First-principles data

Task: estimate the HSE06 result for N_O in amorphous In-Ga-Zn-O (In:Ga:Zn = 2:1:3) (at an O site with original bond lengths of 1.85 and 2.10 Å (Zn–O) and 2.15 Å (In–O)) (remark: a learned potential made the glass; not checked against measurements, and a related check on crystals missed; a single hole may be bound too weakly; one site in one model).
Answer: donor level (+1/0) below E$_{c}$ 0.26 eV, acceptor level (0/−1) below E$_{c}$ 0.75 eV, donor level (+1/0) above E$_{v}$ 1.76 eV and acceptor level (0/−1) above E$_{v}$ 1.27 eV

Task: estimate the r2SCAN+rVV10 result for polar orthorhombic (Pca21) HfO$_{2}$ with Y on 6.25% of the cation sites and compensating vacancies on 1.56% of the O sites, with the dopants filling adjacent cation planes in turn, normal to the polar phase's b axis (Hf$_{30}$Y$_{2}$O$_{63}$ cell, zero applied stress, homogeneous P reversal with polar → spacer and spacer → polar layer transformation) (remark: this method missed its lab check; another path to the same state is lower; real films switch at far lower fields).
Answer: theoretical intrinsic coercivity from the steepest slope of the polarization-reversal path, forward 18.3 MV/cm and intrinsic coercive field from the maximum slope of the switching path, backward 17.5 MV/cm

Q: What does r2SCAN-D4//ωB97X-D3(BJ) give for the MoF$_{2}$⁻ + O dissociation channel of electron attachment to an isolated MoOF$_{2}$ molecule (remark: not checked against measurements; a ground state's spin is unsure)?
A: The thermodynamic energy threshold E$_{thr}$ at 0 K is 5.54 eV.

Task: estimate the scalar-relativistic CCSD(T) result for the Cu–Pt pair (neutral atoms, isolated) (lowest electronic state obtained, classical binary collision, repulsive part of the potential only, energy in the centre-of-mass frame) (remark: not checked against measurements; less sure, as one determinant describes the pair poorly).
Answer: cross section for momentum transfer at an energy of 100 eV 4.38 Å²